r2SCAN predicts that the Sc$_{\mathrm{Si}}$-Cl$_{\mathrm{C}}$ associate in 4H-silicon carbide (P6$_{3}$mc) (4H polytype, 0 charge state, at the C site with 4 Si neighbors at 1.89 Å and the Si site with 4 C neighbors at 1.88–1.89 Å) (remark: such values missed their lab check; the frozen core may make Si's shifts 10 to 20% too large) has a silicon 2p initial-state core-level shift (CLS) in binding energy with respect to the pristine crystal, for the one atom with the lower value among 2 inequivalent types 2.9 Å from the center of the defect of 0.94 eV, an initial-state Si 2p core-level shift (CLS, binding-energy scale) from pristine bulk for one atom in the shell 2.9 Å from the defect center, higher in value of the shell's 2 site classes of 1.00 eV, an initial-state Si 2p BE shift vs. pristine bulk (one atom, 3.3 Å from defect center) of -0.80 eV and a Si 2p ΔBE (initial state, defective minus perfect crystal, 3-atom average at 3.7 Å from the defect center) of 0.02 eV.